Simulation summary

compound & space group & system & method & remark & E$_{surf}$ [J m⁻²] \\
\hline
Sc$_5$AsSe$_5$ (010) surface & C2/m & d$_{slab}$ = 8.1 Å & DFT-LDA & doubtful: it includes the strain energy of another functional's geometry & 0.7 \\
AlBa$_2$SiP (010) surface & P2$_1$/m & d$_{slab}$ = 17.3 Å & r2SCAN+D3(BJ) & - & 0.9 \\
AlGa$_2$Sb$_3$ (100) surface & Cmc2$_1$ & d$_{slab}$ = 19.4 Å & MACE-MPA-0 (machine-learned potential) & - & 0.4 \\
ZnSr$_2$GeN (010) surface & P2$_1$/m & d$_{slab}$ = 5.6 Å & HSE & doubtful: it includes the strain energy of another functional's geometry & 0.9 \\
WSi$_3$C$_4$ (010) surface & Cm & d$_{slab}$ = 4.6 Å & GGA-PBEsol & - & 2.2 \\
BaSF & C2/m & (100) surface, 5.9 Å film & HSE & - & 0.6 \\
BaS3 & Aea2 & (010) surface, 8.6 Å film & r²SCAN & - & 0.3 \\
CuAu$_2$ (10-10) surface & P-62m & d$_{slab}$ = 6.5 Å & vdW-DF3-opt1 & doubtful: it includes the strain energy of another functional's geometry & 1.3 \\